tetragonal Mg$_{2}$TiRh$_{4}$In [P4/mmm], Sn dopant on an In site, 1 in 4; r2SCAN+D3(BJ); DOS within ~0.4 eV of E$_{F}$ 0.239 states/eV per atom
orthorhombic ScNbB$_{3}$ [Cmcm], neutral B self-interstitial, 50-atom cell; HISS; DOS within ~0.4 eV of E$_{F}$ 0.215 states/eV per atom
tetragonal Ti$_{2}$RhPtCu$_{2}$Al$_{2}$ [P-4m2], neutral vacancy on the Pt sublattice, 32-atom cell; AM05; DOS within ~0.4 eV of E$_{F}$ 0.631 states/eV per atom
triclinic Ti$_{5}$TaC$_{5}$ [P-1], neutral vacancy on the C sublattice (site 2 of 3), 33-atom cell; r2SCAN+rVV10+SOC (remark: doubtful: the average over energy may be far from the value at the Fermi level itself, and can even change the other way); DOS within ~0.4 eV of E$_{F}$ 0.389 states/eV per atom
monoclinic TaSn$_{3}$S$_{8}$ [C2/m], As dopant on a S site (site 3 of 4), 1 in 24; r2SCAN+D3(BJ); DOS within ~0.4 eV of E$_{F}$ 0.158 states/eV per atom
triclinic Ag$_{7}$In$_{3}$ [P-1], neutral vacancy on the Ag sublattice (site 4 of 4), 30-atom cell; DFT-LDA; DOS within ~0.4 eV of E$_{F}$ 0.306 states/eV per atom
β-Pt$_{2}$Si; HSE (remark: doubtful); DOS within ~0.4 eV of E$_{F}$ 0.171 states/eV per atom
cubic Mo$_{3}$Ru [Pm-3n], neutral vacancy on the Mo sublattice, 32-atom cell; TM; DOS within ~0.4 eV of E$_{F}$ 1.031 states/eV per atom
orthorhombic Ba$_{2}$Bi$_{2}$O$_{7}$ [Imma], Rb dopant on a Ba site (site 2 of 2), 1 in 8; GGA-PBEsol; DOS within ~0.4 eV of E$_{F}$ 0.434 states/eV per atom
cubic WPdNi$_{4}$ [F-43m], neutral vacancy on the W sublattice, 24-atom cell; HSE; DOS within ~0.4 eV of E$_{F}$ 0.561 states/eV per atom
tetragonal Mg$_{2}$ZrPt$_{3}$ [P4/mmm]; r²SCAN; DOS within ~0.4 eV of E$_{F}$ 0.488 states/eV per atom
MgGdAg [P31m], Hf substituting for Gd, 1 in 9; HSE (remark: not the ground state); DOS within ~0.4 eV of E$_{F}$ 0.617 states/eV per atom; spin polarization around the Fermi energy 2.98 %; total spin magnetic moment of the cell 63.48 Bohr magnetons; maximum spin magnetic moment on a single atom 7.368 Bohr magnetons
tetragonal HfIr$_{4}$Al$_{3}$ [P4/mmm]; GGA-PBEsol; DOS within ~0.4 eV of E$_{F}$ 0.272 states/eV per atom
orthorhombic ScMnRh$_{6}$ [Pmmm], neutral O interstitial, 32-atom cell; r²SCAN; DOS within ~0.4 eV of E$_{F}$ 0.946 states/eV per atom; total spin magnetic moment of the cell 0.001 Bohr magnetons; maximum spin magnetic moment on a single atom 3.824 Bohr magnetons
NbMoAg2Al4 [Pmm2], neutral Al vacancy (site 4 of 4), 32-atom cell; HSE; DOS within ~0.4 eV of E$_{F}$ 0.534 states/eV per atom
tetragonal MgAu$_{2}$Al [I4/mmm]; r²SCAN; DOS within ~0.4 eV of E$_{F}$ 0.251 states/eV per atom
1T-PtSe$_{2}$, Mg dopant on a Pt site, 16.7% Mg; r2SCAN+rVV10; DOS within ~0.4 eV of E$_{F}$ 0.299 states/eV per atom
Ta6Ru5Rh [C2/m]; HSE; DOS within ~0.4 eV of E$_{F}$ 0.460 states/eV per atom
cubic Hf$_{4}$O [Pm-3m]; GGA-PBEsol; DOS within ~0.4 eV of E$_{F}$ 0.737 states/eV per atom
monoclinic Ta$_{5}$WC$_{6}$ [C2/m], Ge dopant on a C site (next to 4 Ta and 2 W), 1 in 18; r²SCAN; DOS within ~0.4 eV of E$_{F}$ 0.338 states/eV per atom
tetragonal Y$_{2}$Ir$_{4}$CuP$_{3}$ [P-4m2], neutral vacancy on the Cu sublattice, 40-atom cell; GGA-PBEsol; DOS within ~0.4 eV of E$_{F}$ 0.348 states/eV per atom
tetragonal TiNbMoAl [P4mm], Si dopant on an Al site, 1 in 8; HISS; DOS within ~0.4 eV of E$_{F}$ 0.329 states/eV per atom
triclinic Sc$_{3}$Te$_{4}$ [P-1], I dopant on a Te site (4-fold site), 1 in 20; r²SCAN; DOS within ~0.4 eV of E$_{F}$ 0.477 states/eV per atom
monoclinic Ta$_{3}$Mo$_{5}$C$_{4}$N$_{4}$ [Cm], P dopant on a C site (site 3 of 3), 1 in 8; HSE; DOS within ~0.4 eV of E$_{F}$ 0.260 states/eV per atom